* Sn2Ge2TeSe3 in Pm, monoclinic: DFT (LDA) energy of mixing from SnGeSe2 and SnGeTe2 in the Pmn21 structure 0.790 meV/atom